Formula, Case, Method, Remark, Result
clean AlN(101̄0) surface, "surface N atom (bonded to 3 Al, and to Al of the adsorbate; 0.2 Å above the adsorbate-free surface's top heavy atom; one of 2 alike) beside reacted AlMe2Cl (split into CH3AlCl (on Al and N) and CH3 (on Al)), coverage = 1.08/nm2", HSE06 ΔSCF on r2SCAN+rVV10 geometries, "its lab check passed, but had no case like this; other products may be lower", "E_B(N 1s) (adsorbate-free surface E_vac = 0, calibrated to one experimental line) 401.32 eV; ΔBE(N 1s) vs. the substrate peak 0.20 eV"
amorphous SiO₂ surface at a coverage of 4.1 Si-CH₃ groups per nm², "N atom (in a molecule with no bond to the surface; bonded to 2 N) of intact adsorbed benzotriazole, coverage = 0.69/nm2", PBEsol ΔSCF on r2SCAN+rVV10 geometries, "its lab check passed, but had no case like this; one small patch, and a learned potential made the glass", "E_B(N 1s) (adsorbate-free surface E_vac = 0, calibrated to one experimental line) 404.89 eV"
GaN(101̄0) with one NH₂ on each surface Ga atom and one H on each surface N atom, "surface N atom (bonded to H and Ga, and to Si of the adsorbate; accepting an H bond from N, donating an H bond to N; 0.1 Å above the adsorbate-free surface's top heavy atom) beside the adsorbed product of the step N-H* + SiMe3(NMe2) → N-SiMe3* + HNMe2, coverage = 1.01/nm2", PBEsol ΔSCF on r2SCAN+rVV10 geometries, "its lab check passed, but had no case like this; the product may have lower forms", "E_B(N 1s) (adsorbate-free surface E_vac = 0, calibrated to one experimental line) 401.38 eV; ΔBE(N 1s) vs. the substrate peak 0.15 eV"
bare Mo(110), "N atom (bonded to 2 H, and to 2 Mo of the surface) of intact adsorbed NH2, coverage 0.89 per nm²", RPBE ΔSCF on r2SCAN+rVV10 geometries, -, binding energy E_b of the nitrogen 1s level with respect to the Fermi energy after calibration to one experimental line 398.04 eV
Ru(0001) slab with H adatoms in threefold fcc sites at full monolayer coverage, "N atom (bonded to H, 2 C and Zr) of intact adsorbed Zr(NMe2)4, coverage = 0.99/nm2", PBEsol ΔSCF on r2SCAN+rVV10 geometries, "its lab check passed, but had no case like this; partly dissociated, with a bond stretched by over 18%; a bond of the surface opens", binding energy E_b of the nitrogen 1s level with respect to the Fermi energy after calibration to one experimental line 399.25 eV
gaseous (diethylamino)silane (SiH3(NEt2)), "N atom (bonded to 2 C and Si), molecule in isolation", HSE06 ΔSCF on r2SCAN+rVV10 geometries, -, vacuum-referenced N 1s core-level binding energy calibrated against one experimental peak 403.99 eV; nitrogen 1s core-electron binding energy shift (ΔCEBE) from N bonded to 3 H in gaseous NH₃ -1.53 eV
NH₂/NH-terminated β-Si₃N₄(0001) with 6.0 NH₂ nm⁻² and 6.0 NH nm⁻², "surface N atom (bonded to Si, and to W of the adsorbate; accepting an H bond from N; level with the adsorbate-free surface's top heavy atom) beside the adsorbed product of the step N-H* + WCl5 → N-WCl4* + HCl, coverage = 0.67/nm2", PBEsol ΔSCF on r2SCAN+rVV10 geometries, "its lab check passed, but had no case like this; the product may have lower forms", "E_B(N 1s) (adsorbate-free surface E_vac = 0, calibrated to one experimental line) 401.10 eV; ΔBE(N 1s) vs. the substrate peak 0.55 eV"
bare Al(111), "N atom (in C6H18HfN3; bonded to 2 C and Hf, and to Al of the surface) of the adsorbed product of the step Hf(NMe2)4 → Hf(NMe2)3* + NMe2*, coverage 0.91 per nm²", RPBE ΔSCF on r2SCAN+rVV10 geometries, "its lab check passed, but had no case like this; the product may have lower forms", binding energy E_b of the nitrogen 1s level with respect to the Fermi energy after calibration to one experimental line 399.03 eV
gaseous tris(dimethylamido)bismuth (Bi(NMe2)3), "N atom (bonded to 2 C and Bi; one of 3 alike), molecule in isolation", HSE06 ΔSCF on r2SCAN+rVV10 geometries, "its lab check passed, but lacked some of these elements", vacuum-referenced N 1s core-level binding energy calibrated against one experimental peak 403.05 eV; nitrogen 1s core-electron binding energy shift (ΔCEBE) from N bonded to 3 H in gaseous NH₃ -2.47 eV
pristine tungsten (110) substrate, "N atom (bonded to 2 C and Hf, and to W of the surface; one of 3 alike) of intact adsorbed Hf(NMe2)4, coverage = 0.88/nm2", r2SCAN ΔSCF on r2SCAN+rVV10 geometries, "its lab check passed, but had no case like this; at best metastable, as a reacted form is lower", binding energy E_b of the nitrogen 1s level with respect to the Fermi energy after calibration to one experimental line 398.70 eV
"hydroxylated monoclinic HfO₂(1̄11) surface (2.3 terminal OH/nm², 2.3 bridging OH/nm²)", "N atom (in C2H6HfN; bonded to 2 C and Hf) of the adsorbed product of the step O-H* + (O)2Hf(NMe2)2* → (O)3Hf(NMe2)* + HNMe2 (earlier: Hf(NMe2)4 binds at O-H and loses NMe2 as HNMe2, then the grafted group loses NMe2 as HNMe2 to another O-H), coverage = 0.76/nm2", PBEsol ΔSCF on r2SCAN+rVV10 geometries, "its lab check passed, but had no case like this; the product may have lower forms", "E_B(N 1s) (adsorbate-free surface E_vac = 0, calibrated to one experimental line) 402.62 eV"
"H/Ge(100)-(2×1) (1 ML, one H per dimer atom)", "N atom (in C2H6N; bonded to 2 C, and to Ge of the surface) of the adsorbed product of the step Ge-H* + SiMe3(NMe2) → Ge-NMe2* + SiHMe3, coverage = 0.78/nm2", PBEsol ΔSCF on r2SCAN+rVV10 geometries, the product may have lower forms, "E_B(N 1s) (adsorbate-free surface E_vac = 0, calibrated to one experimental line) 402.59 eV"
pristine iridium (111) substrate, "N atom (bonded to 3 F, and to Ir of the surface) of intact adsorbed NF3, coverage = 0.98/nm2", r2SCAN ΔSCF on r2SCAN+rVV10 geometries, "its lab check passed, but had no case like this; at best metastable, as a reacted form is lower", binding energy E_b of the nitrogen 1s level with respect to the Fermi energy after calibration to one experimental line 405.07 eV
"fully NH-covered TiN(111), with NH on the N sites that continue the bulk lattice", "surface N atom (bonded to 3 Ti, and to Si of the adsorbate; 0.1 Å above the adsorbate-free surface's top heavy atom) beside the adsorbed product of the step N-H* + SiMe3(NMe2) → N-SiMe3* + HNMe2, coverage = 1.08/nm2", r2SCAN ΔSCF on r2SCAN+rVV10 geometries, "its lab check passed, but had no case like this; an idealized termination; the product may have lower forms", "binding energy E_b of the nitrogen 1s level with respect to the Fermi energy after calibration to one experimental line 396.39 eV; ΔBE(N 1s) vs. the substrate peak -0.82 eV; N 1s core-level shift excluding final-state screening, relative to the same line of the substrate -1.16 eV; final-state term of ΔE_B(N 1s) relative to the substrate peak 0.34 eV"
amorphous Al₂O₃ film with TaN(001) top and bottom electrodes, mean line of the regular N atoms inside the electrode in a stack, PBEsol ΔSCF on r2SCAN geometries, "one small model of the interface; the stack has a lower, rebuilt form", "binding energy of the nitrogen 1s core level from the Fermi energy, calibrated using one experimental line 398.26 eV"
"Si0.5Ge0.5(100)-(2×1), with one H on each dimer atom", "N atom (in C2H6N; bonded to 2 C, and to Si of the surface) of reacted Sn(NMe2)4 (split into C6H18N3Sn (on Ge) and C2H6N (on Si)), coverage 0.82 per nm²", PBEsol ΔSCF on r2SCAN+rVV10 geometries, "its lab check passed, but had no case like this; one random arrangement of the alloy; other products may be lower", "E_B(N 1s) (adsorbate-free surface E_vac = 0, calibrated to one experimental line) 402.89 eV"